Computed values

We ran r2SCAN+rVV10 on the reaction Si-CH3 + HBr → Si-Br + CH4 of one molecule with one Si-CH3 bond in methylated silica glass (SiCOH) with equal numbers of methyl groups and Si atoms (simulation cell Si22C22O33H66) (at one 1.84 Å bond picked as typical, with the attacked Si bonded to O at 1.62, O at 1.63, O at 1.63 and C at 1.84 Å, and the leaving C to 3 H and 1 Si at angles of 111°, 111° and 111° to the bond, in the product) (remark: the glass is a bond-switching model) and found that its net Bader charge of the silicon atom under attack is 3.16 e and its Bader charge of the bromine from the molecule is -0.71 e.
We ran r2SCAN meta-GGA on interstitial Ti in BN (space group F-43m) (neutral) and found that its distance between Ti and its 3 nearest B neighbours is 1.90 Å, its longitudinal force constant Φ_L(Ti–B) for the 3 B atoms nearest to Ti is 19.6 eV/Å², its Ti–B distance (4th nearest B atom) is 1.92 Å, its k_stretch(Ti–B) for the 4th nearest B is 25.3 eV/Å², its distance between Ti and its 3 nearest N neighbours is 1.93 Å and its longitudinal force constant Φ_L(Ti–N) for the 3 N atoms nearest to Ti is 16.5 eV/Å².
We ran r2SCAN meta-GGA on a Ga atom (bonded to 4 O; to 5 O without the defect; 2.26 Å from the defect) at an O vacancy holding one H (charge +1; as H on metal; the missing O was bonded to 1 Ga and 3 Zn; nearest metals Zn at 1.6 Å, Ga at 2.3 Å, Zn at 2.5 Å, Ga at 3.0 Å and Zn at 3.2 Å) in amorphous In-Ga-Zn-O (In:Ga:Zn = 1:3:6) (remark: such values missed their lab check; a learned potential made the glass) and found that its ⁷¹Ga quadrupolar coupling constant C_Q is 18.7 MHz and its asymmetry parameter η of the electric field gradient tensor is 0.54.
When the etch step (*C)3Si• + BCl3(g) → (*C)3SiCl + BCl2(g) (the dangling bond taking Cl from BCl3) on 4H-SiC(0001), with one H on each top Si atom (0.98 nm² cell) is calculated with HSE06-D3(BJ)//r2SCAN+rVV10 with a CCSD(T) cluster correction (remark: not checked against measurements; on the hexagonally stacked one of this polytype's two terraces), the initial-state adsorption energy E_ad (negative for binding) is -0.37 eV, the reaction energy ΔE_r (free reactants → free products) is 0.10 eV, the ΔE (separated reactants → adsorbed products) is -0.21 eV and the desorption energy of the gas-phase product is 0.31 eV.
We ran r2SCAN+rVV10//rev-vdW-DF2 on WOF4 on the Si-terminated tetragonal WSi2(112) surface at an initial W coverage of 18.5 atoms/nm² (slab cell with a surface area of 1.24 nm²) (remark: the same calculation in rev-vdW-DF2 missed its lab check on clean surfaces; an adsorbed state may be short-lived; it may split as it lands; the layer is metastable) and found that its chemisorption or physisorption energy (negative if bound) is -6.36 eV.
We ran rev-vdW-DF2//r2SCAN+rVV10 on the etch step (*O)3SiF + H2O(g) → (*O)2SiF(OH) + *OH (H2O breaking the Si-O back bond; biaxially strained by -2%) on α-cristobalite SiO2(101) surface with 4.9 single silanols/nm² (A_cell = 1.57 nm²) (remark: r2SCAN+rVV10 missed its lab check on barriers; a higher saddle may lie on the way) and found that its activation energy from the adsorbed state is 1.70 eV, its saddle-point energy relative to the separated-reactant asymptote is 1.04 eV and its reverse activation energy is 1.04 eV.
When a substitutional Zr impurity at the Al site (Zr_Al) in w-AlN (charge -1, spin 1, about C3v symmetry, nucleus: N with 4 Al at 1.92 to 1.93 Å and 1 Zr at 2.66 Å, 2.66 Å from the atom with the most spin) is calculated with HSE06 hybrid DFT, the principal component of A(¹⁴N) with the smallest absolute value is -0.47 MHz, the nitrogen-14 hyperfine interaction tensor eigenvalue with the middle absolute value is -0.47 MHz, the largest-magnitude principal value of the ¹⁴N hyperfine tensor is -2.69 MHz and the core-polarization contribution to the ¹⁴N isotropic hyperfine coupling constant is -0.37 MHz.
When an O atom (neighbours Ga at 1.87 Å (which has 4 O), Ga at 1.89 Å (4 O), In at 2.11 Å (5 O); 2.23 Å from the defect) at an O vacancy (charge 0; the missing O was bonded to 3 Ga; nearest metals Ga at 1.5 Å, Ga at 1.6 Å, Ga at 2.3 Å, In at 3.1 Å and Ga at 3.4 Å) in amorphous In-Ga-O with In:Ga = 1:5 (broadening width 1 eV, energies corrected to reproduce the experimental peak in ZnO) is calculated with r2SCAN with a full core hole (remark: not checked against measurements; a learned potential made the glass), the O K-edge σ_abs at peak 1 of 5 is 0.95 Mb, the maximum cross-section σ_max of O K-edge absorption peak 2 of 5 is 0.81 Mb, the σ_peak (O K-edge XAS, peak 3 of 5) is 1.05 Mb, the photoabsorption cross-section σ at O K-edge peak 4 of 5 is 0.52 Mb and the photoabsorption cross-section σ at O K-edge peak 5 of 5 is 0.44 Mb.
We ran binary-encounter-Bethe (BEB) theory on Hartree-Fock orbitals with an ωB97M-V threshold on gaseous Ru(allyl) (name: (allyl)ruthenium) (remark: not checked against measurements) and found that its σ_ion (total, electron impact, 8 eV) is 0.145 Å².
When vanadium (V, which isn't a vacancy) on Si's site in beta-Si3N4 (space group P63/m) (charge -1, spin 1, about Cs symmetry, nucleus: Si with 4 N at 1.68 to 1.74 Å, 3.07 Å from the atom with the most spin) is calculated with HSE06 hybrid DFT (remark: the isotropic part lacks core polarization), the eigenvalue of A(²⁹Si) closest to zero is -6.55 MHz, the ²⁹Si A-tensor principal component of second-largest magnitude is -6.80 MHz and the largest-magnitude principal component of A(²⁹Si) is -9.02 MHz.
When ring fragment cyclo[C(CH3)(NCH3)N(CH3)SiH] on Ni/Si-terminated NiSi(010), axes b < a < c is calculated with rev-vdW-DF2 (remark: some starts fell apart, so it may be short-lived), the silicon–nitrogen bond length in the adsorbate is 1.92 Å.
We ran HISS on a-SnO2 with interstitial H (realization no. 5 of the 156-atom cell) (remark: a learned potential made the glass; the activation energy is too high, to judge by measurements on In-Ga-Zn oxides) and found that its migration energy for long-range transport measured from the global-minimum site, charge state +1 is 1.23 eV.
We ran harmonic transition-state theory on RPBE//rev-vdW-DF2 on the reaction Ru(dmbd)(CO)3* → Ru(dmbd)(CO)2* + CO* on Ru(0001) precovered with 10.1 H per nm² (1.59 nm² cell, dmbd: 2,3-dimethylbutadiene) (remark: a ligand is bound by another atom than usual; the search may have missed a lower arrangement of the layer; may be too fast, as any rise to the separated fragments isn't counted) and found that its log10(k_f/s⁻¹) at 200 °C is 13.0, its log10(k_f/s⁻¹) at 300 °C is 13.1 and its log10(k_f/s⁻¹) at 400 °C is 13.1.
We ran r2SCAN-D4/SMD//B3LYP-D4 on the aqueous-phase oxidation of Ge(SiH3)(OH)2-SiH3 (a model cluster for SiGe) with H2O2 at the Ge-Si bond (1 additional explicit water molecule(s), etchant 1 mol/L, stepwise oxidation) (remark: this method missed its lab check; no saddle was found, so a constrained structure stands in for it; in ωB97M-V/SMD it lies below a neighboring minimum, so is no barrier from that side) and found that its Gibbs free energy of TS2 (Ge–Si bond cleavage) relative to the separated reactants at 25 °C is 78.6 kJ mol⁻¹.
We ran HSE06//r2SCAN+rVV10 on Ge(100) 2×1 with each dimer OH-capped on one atom and H-capped on the other, the OH-capped atoms all on the same side of the row, and 2.3 F per nm² substituted for OH (1.28 nm² slab cell) (remark: r2SCAN+rVV10 missed its lab check on level shifts) and found that its vacuum potential energy step change from the unmodified surface, relative to the deep-slab potential is 0.78 eV.
We ran r2SCAN+rVV10 on a Sn monomer on Au(111) (remark: this method missed its lab check on barriers) and found that its lowest-barrier direction's hop activation energy is 0.122 eV and its exchange diffusion barrier with a surface atom is 0.716 eV.